{"formula": "zincblende boron monophosphide", "sg": "F-43m", "case": "20 GPa", "xc": "GGA-PBEsol", "νH": 0.194, "isotropic aggregate VP [km s⁻¹]": 12.11, "vt (polycrystal) [km s⁻¹]": 7.464, "elastic Debye temperature θD [K]": 1121, "experiment": "BP (F-43m) at ambient pressure: Poisson's ratio = 0.19, Debye temperature = 985 K"}